Simulation summary

Task: estimate the r²SCAN+D3(BJ) result for C$_{2}$H$_{4}$N$_{2}$Se$_{2}$ (P2$_{1}$/c) (at 1 GPa).
Answer: m$_{e}$* 1.28 m₀

Q: What does MGGAC give for ordered PbS$_{0.8}$Se$_{0.2}$ (I4/m)?
A: The m$_{e}$* is 0.17 m₀.